DFT results

Formula & Symmetry & Theory & Result & experiment \\
\hline
orthorhombic MgIr2Ge & Cmcm, No. 63 & r2SCAN meta-GGA & minimum iridium–germanium bond distance d_min 2.48 Å; minimum magnesium–iridium bond distance d_min 2.79 Å & - \\
triclinic C17H13Cl2NO4 & P-1, No. 2 & r2SCAN+rVV10 & 2p orbital population per N atom (occupied states) 3.6; VBM-referenced center of mass of the occupied N 2p partial DOS -4.09 eV; 3p orbital population per Cl atom (occupied states) 5.1; VBM-referenced center of mass of the occupied Cl 3p partial DOS -3.31 eV & - \\
trigonal SrMoAsO6 & P312, No. 149 & r2SCAN+U & shear modulus 45.9 GPa; Young's modulus 121 GPa; Poisson's ratio (μ) 0.32; ρ_calc 4.88 g/cm3; K 95.0 GPa; universal anisotropy index A^U 1.8 & - \\
tetragonal Ti5RuIr4 & P4/mmm, No. 123 & r2SCAN meta-GGA & absorption cross section per unit volume of a small sphere in water from 400 to 700 nm 8.3 μm²/μm³; absorption cross section per unit volume of a small sphere in water from 700 to 1350 nm 6.9 μm²/μm³ & - \\
triclinic RbNpH2Br8 & P-1, No. 2 & r2SCAN+rVV10 & net magnetization 0.00 μ_B/atom & - \\
Ca2MgAg3Ga4 & P-4m2 & r2SCAN meta-GGA & DOS at the Fermi level 0.46 per eV per atom & - \\
trigonal Ca2Zn6Sn & P-3m1, No. 164 & r2SCAN meta-GGA & imaginary dielectric function ε2 (interband only) at 0.5 eV 75; imaginary dielectric function ε2 (interband only) at 0.75 eV 71; imaginary dielectric function ε2 (interband only) at 1 eV 60; imaginary dielectric function ε2 (interband only) at 1.25 eV 52; imaginary dielectric function ε2 (interband only) at 1.5 eV 40; imaginary dielectric function ε2 (interband only) at 2 eV 19 & - \\
monoclinic LaCu11Al & C2/m, No. 12 & r2SCAN meta-GGA & DOS at the Fermi level 0.33 per eV per atom & - \\
monoclinic RbLiPuS3 & P21/m, No. 11 & r2SCAN+rVV10 & electron m* (∥ b) 7.3 mₑ; electron effective mass along a direction 5° from [101] 14 mₑ & - \\
orthorhombic Ca3Sb2 & Pnma, No. 62 & r2SCAN+rVV10 & formation energy per atom -1.22 eV/atom & Ca3Sb2 (phase not stated): formation enthalpy -174 kcal/mol (298 K) \\
monoclinic Rb2U2VSe6 & C2/m, No. 12 & r2SCAN+rVV10 & U 6d partial density of states at the Fermi level per eV per U atom 0.070; U 5f partial density of states at the Fermi level per eV per U atom 0.75; V 3d partial density of states at the Fermi level per eV per V atom 0.14; Se 4p partial density of states at the Fermi level per eV per Se atom 0.042 & - \\
CoP2 & Pnnm & r2SCAN meta-GGA & plasma frequency 3.35 eV; Fermi velocity vF (rms) 4.44 ×10⁵ m/s; ρ0 × λ 19.8 ×10⁻¹⁶ Ω m²; lowest plasma frequency ωp 2.38 eV; ħω_p (max) 4.56 eV; product of resistivity and electron mean free path along the most favourable axis 10.6 ×10⁻¹⁶ Ω m² & - \\
orthorhombic LaSc2Mg & Immm, No. 71 & r2SCAN meta-GGA & site-averaged Sc spin moment (incl. induced contributions) 0.42 μB & - \\
monoclinic TlP3O9 & Cc, No. 9 & r2SCAN meta-GGA & energy above the hull (EAH) 0.0 meV per atom; E_coh per atom 4.93 eV/atom; ρ_calc 4.14 g/cm3; energy of formation including the spin-orbit interaction -2.009 eV/atom & - \\
rhombohedral Ta6GaAl & R-3, No. 148 & r2SCAN meta-GGA & volume 17.3 Å³/atom & - \\
tetragonal Ca3InGa2 & P4/mmm, No. 123 & r2SCAN meta-GGA & Re(ε) at 633 nm -12; imaginary dielectric function ε2(633 nm) 12 & - \\
monoclinic LiTlHgTe2 & C2/m, No. 12 & r2SCAN+rVV10 & calculated direct gap Eg^dir 1.20 eV; calculated band gap with SOC 0.91 eV & - \\
orthorhombic La3Ni2Al3 & Cmcm, No. 63 & r2SCAN meta-GGA & width of the hyperbolic frequency range 0.00 eV; mean ε2 over 800–2500 nm (interband only, no Drude term) 43 & - \\
trigonal LiTl2IrCl6 & P-3m1, No. 164 & r2SCAN+rVV10 & 6s orbital population per Tl atom (occupied states) 2.0; VBM-referenced center of mass of the occupied Tl 6s partial DOS -3.89 eV; 6p orbital population per Tl atom (occupied states) 0.7; 5d orbital population per Ir atom (occupied states) 7.4; VBM-referenced center of mass of the occupied Ir 5d partial DOS -2.32 eV; 3p orbital population per Cl atom (occupied states) 5.4 & - \\
PtCu5Zn4 & C2/m & r2SCAN meta-GGA & Pt 5d partial density of states at the Fermi level per eV per Pt atom 0.27; Cu 3d partial density of states at the Fermi level per eV per Cu atom 0.096; Zn 3d partial density of states at the Fermi level per eV per Zn atom 0.007 & - \\
Sr2BiGaTe5 & Cmc21 & HSE06 hybrid DFT & calculated Eg 1.16 eV & - \\
K4SnAs2F14 & P-1 & r2SCAN shifted to the HSE06 gap & photon energy hν at the 1 per micron onset of direct absorption 6.56 eV; calculated blueshift of the absorption onset from the bandgap 0.13 eV; photon energy hν at the 10 per micron onset of direct absorption 6.70 eV; linear absorption coefficient (direct transitions, 589 nm) 0.00 per μm; maximum theoretical PV efficiency for a 0.5-micrometer-thick absorber (direct absorption only) 0.0 % & - \\
tetragonal Rb2KAgF6 & I4/m, No. 87 & r2SCAN meta-GGA & volume 18.4 Å³/atom & - \\
orthorhombic Ta3Nb2B6 & Cmmm, No. 65 & r2SCAN meta-GGA & imaginary dielectric function ε2 (interband only) at 0.5 eV 68; imaginary dielectric function ε2 (interband only) at 0.75 eV 47; imaginary dielectric function ε2 (interband only) at 1 eV 33; imaginary dielectric function ε2 (interband only) at 1.25 eV 28; imaginary dielectric function ε2 (interband only) at 1.5 eV 25; imaginary dielectric function ε2 (interband only) at 2 eV 19 & - \\